Q: What does HSE06 ΔSCF on r²SCAN+rVV10 geometries give for a C atom (in a molecule with no bond to the surface; bonded to 2 H, C and S) of intact adsorbed HexSH on amorphous SiO₂ bearing 4.1 OH groups per square nanometer (coverage 0.69 per nm²) (remark: its lab check passed, but had no case like this; one small patch, and a learned potential made the glass; the surface is metastable, as it has a lower form)?
A: The C 1s XPS binding energy referred to the vacuum level of the surface before adsorption and calibrated to a single measured peak is 291.11 eV.